Simulation summary

crystal, space group, system, theory, remark, electronic density of states near the Fermi level (within about 0.2 eV) [states/eV per atom]
Nb4W5, I4/mmm, "(100) surface, 14.4 Å film", DFT-r2SCAN, -, 0.738
Ti2Fe, I4/mmm, "(110) facet, 8.3 Å film", DFT (LDA), -, 0.890
SrIr2CuGa4, R-3m, "(11-20) surface, 6.3 Å film", DFT-HSE06, -, 0.428
SrCa2Ga2, P4/mbm, "(100) facet, 12.3 Å film", DFT-HSE06, doubtful, 0.631
Au4CuGa, Cmmm, "(100) facet, 8.3 Å film", vdW-DF3-opt2, -, 0.289
AuAg2S2, I4/mmm, "(101) facet, 7.2 Å film", vdW-DF-C09, -, 0.516
La3FeGa3Ge2, P-62m, "(10-10) facet, 6.2 Å film", DFT-r2SCAN, -, 0.967
ZrPd2Sb, P6_3/mmc, -, HSE03, -, 0.498